Crystal & Space group & Theory & Remark & ΔE$_{f}$ [eV per atom] \\
\hline
Pb$_{4}$STe$_{3}$ & C2/m, #12 & PBEsol & - & -0.40 \\
Ta$_{2}$NbSi$_{2}$ & P4/mbm, #127 & LDA & doubtful: it includes the strain energy of another functional's geometry & -0.62 \\
Sc$_{2}$HfC$_{2}$ & Immm, #71 & HSE06 & - & -0.71 \\
Ca$_{2}$YGa$_{3}$ & P4/mmm, #123 & PBEsol & - & -0.52 \\
ScNiC$_{2}$ & Amm2, #38 & r2SCAN & - & -0.46 \\
Zr$_{2}$SSe$_{3}$ & P-1, #2 & LDA & doubtful: it includes the strain energy of another functional's geometry & -1.40 \\
LaAuZn$_{2}$Al & Imm2, #44 & r2SCAN & - & -0.58 \\
Pt$_{7}$Ni$_{2}$ & P-31m, #162 & r2SCAN & - & -0.09 \\
Cu$_{7}$Al & P-6m2, #187 & WC & doubtful: it includes the strain energy of another functional's geometry & -0.10 \\
LiSrSb & P4/nmm, #129 & r²SCAN+SOC & - & -1.13 \\
Sr4CdS5 & I4/mmm & SevenNet-l3i5+D3(BJ) (machine-learned potential) & - & -1.95 \\
MnFe2Al & Fm-3m & LAK & not the ground state & 0.06 \\
Sr$_{2}$MgCu & P4mm, #99 & r2SCAN & - & 0.07 \\
Fe$_{2}$PdPtNi$_{4}$B$_{4}$ & Amm2, #38 & PET-OMat-S (machine-learned potential) & - & -0.15 \\
Ti$_{3}$S$_{2}$O$_{4}$ & C2/m, #12 & LDA & doubtful: it includes the strain energy of another functional's geometry & -2.62 \\
Ru$_{6}$Zn$_{2}$Si$_{3}$Ge & I4mm, #107 & vdW-DF-cx & doubtful: it includes the strain energy of another functional's geometry & -0.38 \\
ScZn$_{3}$ & Pm-3m, #221 & MACE-MPA-0 (machine-learned potential) & - & -0.27 \\
Ta$_{2}$WVC$_{2}$ & Pm, #6 & HSE06 & doubtful: it includes the strain energy of another functional's geometry & -0.55 \\
Ru2Ir & P-6m2 & PBEsol & - & -0.03 \\
HfGa$_{2}$ & Cmcm, #63 & r2SCAN & - & -0.41 \\
Ag$_{2}$Al$_{2}$S$_{2}$TeSe & P1, #1 & r2SCAN & - & -0.74 \\
SnPbGe$_{2}$Te$_{6}$ & P312, #149 & vdW-DF3-opt2 & - & -0.14 \\
MgB2O4 & Cccm & HSE06 & - & -2.47 \\
NbRuPdCu & Pmmm & TM & - & -0.21 \\
Cd$_{2}$Be$_{2}$STe$_{3}$ & P3m1, #156 & PBEsol & - & -0.28 \\
Ga2AlIn2Sb5 & R3m & HSE06 & - & -0.23 \\
Ag$_{6}$TeSe$_{6}$ & R-3m, #166 & HSE06 & - & -0.04 \\
BaCuIn$_{5}$ & P4/mmm, #123 & HSE06 & - & -0.18 \\
Sb$_{4}$Se$_{4}$I$_{3}$Cl & Cm, #8 & HSE06+D3(BJ) & - & -0.47 \\
BaPt2As2 & I4/mmm & HSE06 & doubtful: it includes the strain energy of another functional's geometry & -0.86 \\
Ru2HfGe2 & I4/mmm & PET-OMat-S (machine-learned potential) & - & -0.33 \\
Sn$_{2}$Ge$_{3}$C & Imm2, #44 & r2SCAN & - & 0.43 \\